Calculated properties

| crystal | space group | system | functional | remark | result |
|---|---|---|---|---|---|
| SiO2 on the polar faces of 4H-SiC | - | O atom (bonded to 2 Si at 1.60 to 1.61 Å with an angle of 150°; 3.1 Å from the defect's centre; 3.6 Å into the amorphous SiO2 from the interface at the Si face (0001) of 4H-SiC) at an O vacancy with added 2 H (charge 0; 1.0 Å into the amorphous SiO2 from the interface at the Si face (0001) of 4H-SiC) in a stack | HSE06 ΔSCF | atoms' shifts narrowly missed their lab check; one small model of the interface | O 1s binding energy shift relative to the average inside the defect-free amorphous SiO2 -0.39 eV |
| gaseous CCl | - | name: chloromethylidyne radical | G0W0@ωB97X-D3(BJ)//ωB97X-D3(BJ) | not checked against measurements | binding energy of occupied level 7, counted from the highest, with levels of like energy grouped 19.3 eV; binding energy of occupied level 8, counted from the highest, with levels of like energy grouped 20.1 eV; binding energy of occupied level 9, counted from the highest, with levels of like energy grouped 28.3 eV |
| a single Bi adatom at a B step (with a triangular microfacet) of Cu(111) | - | - | DFT-PBEsol | the same calculation in r2SCAN+rVV10 missed its lab check on barriers | diffusion barrier for hops on the terrace above the step 0.033 eV; energy barrier for hops parallel to the step, at its lower edge 0.311 eV; downhill hopping barrier across the step, from the upper edge 0.646 eV; ES barrier for descent by hopping, E_saddle(step) − E_saddle(terrace) 0.591 eV; step-descent barrier by exchange, from the upper step edge 0.054 eV; Schwoebel barrier for exchange at the step edge (descent saddle less terrace saddle) 0.000 eV |
| SrTiO3 glass | - | reaction Sr-O + NH3 → Sr-NH2 + H-O of one molecule with one Sr-O bond, at one 2.41 Å bond picked for a low transition state, with the attacked Sr bonded to 7 O, and the leaving O to 2 Ti and 1 Sr at angles of 106° and 159° to the bond, at the transition state | r2SCAN+rVV10 | a learned potential made the glass; other bonds change too; the attacked bond doesn't fully break | leaving-group distance d(Sr–O_lg) at the attacked Sr 2.50 Å; Sr(attacked)–N(molecule) distance 3.01 Å; separation of the migrating hydrogen from the molecule-derived nitrogen 1.51 Å; O···H distance (leaving atom to transferred atom) 1.08 Å |
| amorphous Zr2Al2O7 | - | one Ar atom, at one cell's lowest site, centred 2.23 Å from the nearest atom of the undisturbed glass, closest contact Ar to O 2.58 Å | rev-vdW-DF2 on r2SCAN+rVV10 geometries | not checked against measurements; a learned potential made the glass; bonds of the glass change | incorporation energy E_inc (free-gas reference, negative means bound) 1.44 eV |
| amorphous In-Ga-Zn oxide (In:Ga:Zn = 1:3:6) | - | Zn atom (with a share of the trapped electrons; neighbours O at 1.96, 2.02 and 2.03 Å; nearest metal Zn at 2.51 Å; 2.81 Å from the defect) at interstitial H (charge -1; as a hydroxyl; nearest metals Zn at 2.3 Å, Zn at 2.3 Å, Zn at 2.6 Å, Zn at 2.7 Å and In at 2.8 Å) | DFT-r2SCAN | such values missed their lab check; a learned potential made the glass; metals trap two of the electrons, and in HSE06 such forms are almost never as stable as charge +1 | QCC C_Q for Zn-67 -8.3 MHz; quadrupolar asymmetry parameter η_Q 0.80 |
| TiAl3 | I4/mmm | Ar trapped at a vacancy of Ti, Ar next to 12 Al | RPBE on rescaled r2SCAN geometries | not checked against measurements; the lowest interstitial has a host atom off its site, which may take a high barrier to reach; in the undisturbed crystal it would dissolve less, bind to vacancies much more strongly and perhaps move faster | interstitial Ar–vacancy binding energy without zero-point correction (positive = attractive) 3.37 eV; energy released when the vacancy captures an interstitial Ar atom (positive if exothermic, with r²SCAN zero-point correction) 3.37 eV |
| β-Si3N4 | - | P replacing Si paired with P replacing Si (P_Si–P_Si), net magnetization 1 μB (q = +1), 0 μB (q = 0), metastable geometry for q = 0 | DFT-r2SCAN | one charge is never the lowest (negative U); this method missed its lab check | (+1/0) level relative to the valence band maximum 2.51 eV; donor ionization energy (+1/0) 2.48 eV |
| Mo3Si | Pm-3n | unsupported (100) film with a thickness of 0.92 nm, made, 7-atomic-layer film at 300 K, mixed Mo–Si termination at each surface, current flow along the less conducting <100> direction in the film plane | PBEsol + non-self-consistent spin-orbit coupling on rescaled r2SCAN geometries | not checked against measurements | ballistic conductance per unit width for a Fermi level shift of -0.2 eV 6.84 G₀/nm; ballistic conductance per unit width for a Fermi level shift of -0.1 eV 7.97 G₀/nm; ballistic conductance per unit width for a Fermi level shift of +0.1 eV 8.51 G₀/nm; ballistic conductance per unit width for a Fermi level shift of +0.2 eV 8.28 G₀/nm |
| gas-phase proton-transfer reaction WBr5 + HI → WBr4I + HBr | - | - | ωB97M-V//ωB97X-D3(BJ) | this method missed its lab check on transition metals' reaction enthalpies; strong spin-orbit coupling is left out | enthalpy of reaction at 298 K 3.3 kJ/mol; Gibbs free energy of reaction at 100 °C and 1 bar 3.3 kJ/mol; Gibbs free energy of reaction at 200 °C and 1 bar 3.6 kJ/mol; Gibbs free energy of reaction at 300 °C and 1 bar 3.9 kJ/mol; Gibbs free energy of reaction at 400 °C and 1 bar 4.3 kJ/mol |
| h-BN | P63/mmc | N on B's site, at the measured lattice, charge -1, spin 1/2, about Cs symmetry, nucleus: B with 3 N at 1.45 to 1.48 Å, 2.5 Å from the atom with the most spin, mean of 2 alike | DD-PBE0 on HSE06 geometries | a lower, rearranged state exists | isotropic ¹¹B hyperfine coupling constant 10.4 MHz; A_dip(¹¹B) (A∥ = A_iso + 2A_dip) 2.06 MHz; ¹¹B nuclear quadrupole coupling eQV_zz/h 3.41 MHz; local spin population from Voronoi analysis 0.032 electrons |
| AlN | - | Ni interstitial (Ni_i), charge state +1, 1 unpaired electron, free-carrier scattering neglected, defect concentration 1 × 10²⁰ cm⁻³, T = 300 K, RTA | HSE06 (partly with r2SCAN force constants) + T-matrix and Boltzmann transport | the same calculation in r2SCAN missed its lab check on dopants that give free carriers; the defect's scattering is probably a little low; leaves out scattering by the defect's spin or reorientation | phonon frequency at 50% cumulative lattice thermal conductivity 5.8 THz; MFP at the 50% point of the phonon thermal conductivity accumulation function 78 nm |
| the transition state of the gas-phase protolysis RuF5 + HI → RuF4I + HF | - | quartet path | ωB97X-D3(BJ) | - | imaginary-mode wavenumber (magnitude) 887 cm^-1; net charge of the first reactant fragment from Hirshfeld population analysis -0.22 e; excess of spin-up over spin-down electrons on the first reactant's atoms 3.00 |
| SiF4 adsorbed on Ir(100) | - | - | rev-vdW-DF2 | - | r(F–Si) within the adsorbate 1.57 Å |
| Ni(CH2CHCH2)Cp adsorbed on Al/Ni-terminated NiAl(110) precovered with 22.4 Ni per nm² | - | lateral cell area: 0.94 nm² | optB88-vdW//rev-vdW-DF2 | the same calculation in rev-vdW-DF2 missed its lab check on clean surfaces | formation energy relative to gaseous Ni(CH2CHCH2)Cp -3.33 eV |
| GaAs(110) (clean surface) | - | Si atom (in H2ISi; bonded to 2 H and I, and to As of the surface) of reacted SiH2I2 (split into H2ISi (on As) and I (on Ga)), coverage 0.74 × 10¹⁴ cm⁻² | r2SCAN ΔSCF on r2SCAN+rVV10 geometries | not checked against measurements; other products may be lower | ΔBE(Si 2p3/2) vs. Si bonded to 2 H and 2 I in SiH2I2(g) -1.85 eV; initial-state Si 2p3/2 binding-energy shift vs. Si bound to 2 H and 2 I in SiH2I2(g) 0.10 eV; final-state component of the Si 2p3/2 CLS vs Si bonded to 2 H and 2 I in SiH2I2(g) -1.95 eV |